single PtS2 sheet on a polar monolayer Ga2Te3 substrate of the α-In2Se3 structure type, 2×2 on √3×√3 cells, rotated by 30°, the polar layer strained to fit / r2SCAN+rVV10 (remark: not checked against measurements) / biaxial strain of the α-In2Se3-type Ga2Te3 layer -0.49 % / magnitude of the vacuum-level difference across a freestanding α-In2Se3-type Ga2Te3 layer on this lattice 0.89 V / isotropic in-plane strain imposed on the PtS2 layer 0.00 %